Simulation summary

PtRhB<sub>2</sub> in F222 was studied in MS-B86bl (remark: doubtful: the cell and its end members may not have kept one structure), where its alloy formation enthalpy from the I4/mmm parent compounds PtB and RhB equals 1.642 meV atom⁻¹.
RhPt<sub>3</sub>B<sub>4</sub> in C222 was studied in DFT (r2SCAN) (remark: doubtful: the cell and its end members may not have kept one structure), where its alloy formation enthalpy from the I4/mmm parent compounds PtB and RhB equals -25.03 meV atom⁻¹.